Simulation summary

Q: What does r2SCAN with HSE06 band edges + a polaron self-interaction correction give for silver substituting for aluminum in tetragonal InAlP2 (P-4m2, No. 115) (under the most favourable growth conditions for the dopant, Δμ_Ag = 0 eV and Δμ_Al = -1.42 eV relative to the elemental phases) (remark: not checked against measurements)?
A: The formation energy with Fermi level at valence band top (charge -1) is 2.64 eV and the formation energy with Fermi level in mid gap is 1.50 eV.

Q: What does r2SCAN with HSE06 band edges give for chromium substituting for aluminum in cubic Al8SbAs7 (F-43m, No. 216) (ordered alloy, 16e site, 3 As + 1 Sb neighbours at a mean 2.49 Å, most favourable growth conditions, Δμ_Cr = -0.11 eV and Δμ_Al = -0.35 eV relative to the elements) (remark: not checked against measurements)?
A: The formation energy with Fermi level at valence band top (charge +1) is 1.04 eV, the formation energy with Fermi level at valence band top (charge 0) is 1.48 eV, the formation energy with Fermi level at valence band top (charge -1) is 2.65 eV, the formation energy with Fermi level at valence band top (charge -2) is 4.62 eV and the formation energy with Fermi level in mid gap is 1.48 eV.